DFT results

At the HSE06 level, the (010) surface of ScAgSnS3 (Cmcm) (6.8 Å film) shows a calculated smallest direct gap of 2.574 eV.